First-principles data

Task: estimate the DFT-r2SCAN result for AgAlSe4Si (#82) (remark: without LO-TO splitting).
Answer: maximum zone-center phonon frequency (no LO-TO splitting) 415 cm-1

Q: What does PET-OMAD-S (machine-learned potential) give for Cu2HgIr (#123) (fixed Cu2IrZn cell) (remark: without LO-TO splitting)?
A: The maximum zone-center phonon frequency (no LO-TO splitting) is 270 cm-1.

Q: What does DFT-r2SCAN give for Ba3BeN2S (#123) (remark: without LO-TO splitting)?
A: The maximum zone-center phonon frequency (no LO-TO splitting) is 1147 cm-1.

Q: What does DFT-PBEsol give for CoCuGaSc (#216) (remark: without LO-TO splitting)?
A: The maximum zone-center phonon frequency (no LO-TO splitting) is 275 cm-1.